| compound | case | functional | remark | ¹⁷O quadrupolar coupling constant C_Q [MHz] | quadrupolar asymmetry parameter η_Q |
|---|---|---|---|---|---|
| amorphous Ga-Zn oxide (Ga:Zn = 2:1) | O atom (bonded to 3 Ga and 1 Zn; to 2 Ga and 2 Zn without the defect; 2.72 Å from the defect) at an O vacancy holding one H (charge +1; as H on metal; the missing O was bonded to 2 Ga and 2 Zn; nearest metals Ga at 2.2 Å, Zn at 2.4 Å, Ga at 2.4 Å, Zn at 2.6 Å and Ga at 3.5 Å) | DFT-r2SCAN | such values missed their lab check; a learned potential made the glass | -3.35 | 0.43 |